Calculations on the Hf3Si2 (2 0 1) surface (P4/mbm) with r²SCAN+rVV10 yield a work function φ of 4.29 eV.